{"compound": "SiO₂(101) (α-cristobalite, 4.9 single silanols/nm²)", "system": "band of the wag of SiH2 bonded to I and O (mixed with the bend of OH bonded to Si; one mode per cell) at the reacting site before the step O-SiH2I* + H2O → O-SiH2(OH)* + HI (earlier: SiH2I2 binds at O-H and loses I as HI), 1.6 nm² cell", "method": "rev-vdW-DF2", "remark": "not checked against measurements", "integrated IR absorption intensity per cell, polarised along the surface normal [km/mol]": 63}
{"compound": "uncovered (110) face of molybdenum", "system": "band of the C-O stretch of O bonded to C and two Mo (the 3rd highest in wavenumber of 3 such; one mode per cell) at the reacting site after the step Ru(dmbd)(CO)3 → Ru(dmbd)(CO)2* + CO* (dmbd = 2,3-dimethylbutadiene), 1.1 nm² cell", "method": "PBEsol", "remark": "not checked against measurements; the product may have lower forms", "integrated IR absorption intensity per cell, polarised along the surface normal [km/mol]": 2.7}
{"compound": "Si(001)-2×1 with all other surface sites capped by H", "system": "band of the bend of SiH bonded to Cl and two Si (the higher in wavenumber of 2 such; one mode per cell) at the reacting site before the step Cl* + H* → HCl(g) (with one atom from each of two neighbouring top atoms that aren't dimerised (SiH-Cl and SiH-H); each site atom also has an outer H), 2.4 nm² cell", "method": "PBEsol", "remark": "not checked against measurements", "integrated IR absorption intensity per cell, polarised along the surface normal [km/mol]": 14}
{"compound": "amorphous InGaZnO₄ with a surface OH density of 6.9 nm⁻²", "system": "band of the O-H stretch of hydrogen-bonded OH bonded to two Zn (one mode per cell) at the reacting site before the step O-H* + O-AlMe2* → (O)2AlMe* + CH4 (earlier: AlMe3 monomer binds at O-H and loses Me as CH4), 1.2 nm² cell", "method": "PBEsol", "remark": "not checked against measurements; one small patch, and a learned potential made the glass", "integrated IR absorption intensity per cell, polarised along the surface normal [km/mol]": 23}
{"compound": "hydroxylated (1̄11)-oriented monoclinic HfO₂ surface with 2.3 × 10¹⁴ terminal and 2.3 × 10¹⁴ bridging OH per cm²", "system": "band of the Hf-O stretch of OH bonded to Hf (one mode per cell) at the reacting site before the step O-H* + TiCl4 → O-TiCl3* + HCl, 1.3 nm² cell", "method": "PBEsol", "remark": "not checked against measurements; less sure, as it couples to atoms that were held; rough, from few k-points", "sum of the two in-plane components of the infrared intensity per cell [km/mol]": 28}
{"compound": "β-Si₃N₄(0001) with 6.0 NH₂/nm² and 6.0 NH/nm²", "system": "band of the antisymmetric N-H stretch of NH2 bonded to Si (one mode per cell) at the reacting site after the step N-H* + Hf(NEtMe)4 → N-Hf(NEtMe)3* + HNEtMe, 1.5 nm² cell", "method": "PBEsol", "remark": "not checked against measurements; the product may have lower forms", "integrated IR absorption intensity per cell, polarised along the surface normal [km/mol]": 0.3}
{"compound": "(0001)-oriented α-Al₂O₃ with a hydroxylated surface (15.3 bridging OH sites/nm²)", "system": "band of the Hf-O stretch of O bonded to two Al and Hf (mixed with the Al-O stretch of O bonded to two Al and Hf; one mode per cell) at the reacting site before the step O-HfCl3* + H2O → O-HfCl2(OH)* + HCl (earlier: HfCl4 binds at O-H and loses Cl as HCl), 1.4 nm² cell", "method": "PBEsol", "remark": "not checked against measurements; rough, from few k-points", "sum of the two in-plane components of the infrared intensity per cell [km/mol]": 250}
{"compound": "Ru(0001), with a quarter layer of O in hcp hollows (2×2)", "system": "band of the Hf-N stretch of N bonded to two C, Hf and Ru (mixed with the skeletal bend at N bonded to two C, Hf and Ru; one mode per cell) at the reacting site after the step Hf(NMe2)4 → Hf(NMe2)3* + NMe2*, 1.0 nm² cell", "method": "rev-vdW-DF2", "remark": "not checked against measurements; the product may have lower forms", "integrated IR absorption intensity per cell, polarised along the surface normal [km/mol]": 2.0}
{"compound": "fluorinated hexagonal La2O3(0001), with 15.0 F per nm²", "system": "band of the La-F stretch of F bonded to three La (mixed with the symmetric La-F stretch of F bonded to two La; antisymmetric La-F stretch of F bonded to three La; one mode per cell), 1.2 nm² cell", "method": "r2SCAN+rVV10", "remark": "not checked against measurements; one of several forms of this termination; less sure, as it couples to atoms that were held", "integrated IR absorption intensity per cell, polarised along the surface normal [km/mol]": 33}
{"compound": "hydroxylated (1̄11) face of monoclinic-phase ZrO₂ with bridge-bonded OH at an areal density of 4.5 nm⁻²", "system": "band of the O-H stretch of hydrogen-bonded OH bonded to two Zr (one mode per cell) at the reacting site before the step O-HfCl3* + H2O → O-HfCl2(OH)* + HCl (earlier: HfCl4 binds at O-H and loses Cl as HCl), 1.3 nm² cell", "method": "PBEsol", "remark": "not checked against measurements; rough, from few k-points", "sum of the two in-plane components of the infrared intensity per cell [km/mol]": 700}
{"compound": "Ge(100)-(2×1) with 0.5 ML SH and 0.5 ML H (one of each on every dimer, SH all on one side of the row)", "system": "band of the Ge-S stretch of SH bonded to Ge (2 modes per cell) at the reacting site before the step S-H* + SiMe3(NMe2) → S-SiMe3* + HNMe2, 1.3 nm² cell", "method": "rev-vdW-DF2", "remark": "not checked against measurements", "integrated IR absorption intensity per cell, polarised along the surface normal [km/mol]": 9.1}
{"compound": "uncovered (111) face of iridium", "system": "band of the C-H stretch of CH bonded to two C and Ir (2 modes per cell) at the reacting site after the step Pt(MeCp)Me3 → Pt(MeCp)Me2* + Me*, 1.0 nm² cell", "method": "rev-vdW-DF2", "remark": "not checked against measurements; other bonds also changed, which the equation doesn't show; the product may have lower forms", "integrated IR absorption intensity per cell, polarised along the surface normal [km/mol]": 0.2}